We ran HSE06 on K2MgSnS4 [I-4] and found that its calculated band gap is 3.58 eV.
When monoclinic LaPt2Ge2 [P21/c] is calculated with r2SCAN, the electrons per atom (filled shells, Ge 4s) is 1.4, the band centre from the Fermi level (filled shells, Ge 4s) is -9.12 eV, the electrons per atom (filled shells, Ge 4p) is 2.8 and the band centre from the Fermi level (filled shells, Ge 4p) is -3.74 eV.
When CaPd2F6 [C2/c] is calculated with r2SCAN, the electron mass (normal to the ab plane) is 1.8 m_e, the electron mass (along a) is 7.1 m_e and the electron mass (along b) is 12 m_e.
We ran r2SCAN on intermetallic Pu2RuAg [P4/mmm] and found that its resistivity times mean free path along worst axis is 31.5 ×10⁻¹⁶ Ω m² and its spin polarisation of current is -69 %.
We ran r2SCAN on Ca2MgSn [Fm-3m] and found that its mean Bader basin volume (Ca) is 16.2 Å³, its mean Bader basin volume (Mg) is 28.8 Å³ and its mean Bader basin volume (Sn) is 52.5 Å³.
When potassium lanthanum hafnium sulfide (K3La3HfS8) [R-3m] is calculated with HSE06, the calculated band gap is 3.01 eV.
We ran HSE06 on bismuth fluoride (BiF3) [Pnma] and found that its calculated least direct gap is 6.28 eV, its calculated band gap with spin-orbit coupling is 5.03 eV and its calculated least direct gap with spin-orbit coupling is 5.16 eV.
We ran r2SCAN+U+rVV10 on Hg3VSe2F6 [C2/m] and found that its field gradient Vzz (V) is 10.6 ×10²¹ V/m², its field gradient's asymmetry (V) is 0.13, its quadrupole coupling size (V) is 13.3 MHz, its highest NQR line (V) is 2.85 MHz, its field gradient Vzz (Se) is -3.45 ×10²¹ V/m² and its field gradient's asymmetry (Se) is 0.15.
We ran r2SCAN on intermetallic Y3Ir2Cu [Pnma] and found that its states at Fermi level with spin-orbit coupling is 0.47 per eV per atom and its cohesive energy with spin-orbit coupling is 5.50 eV/atom.
We ran r2SCAN on magnesium cadmium oxide (MgCdO2) [Cm] and found that its elastic constant (C46) is 13.9 GPa.
When intermetallic Y3Ni8Ga [R3m] is calculated with r2SCAN, the permittivity at 633 nm (ε1) is -3.3 and the permittivity at 633 nm (ε2) is 23.
We ran r2SCAN on intermetallic NbVNiRh [Pmmm] and found that its interband ε2 (0.5 eV) is 77, its interband ε2 (0.75 eV) is 66, its interband ε2 (1 eV) is 53, its interband ε2 (1.25 eV) is 45, its interband ε2 (1.5 eV) is 42 and its interband ε2 (2 eV) is 29.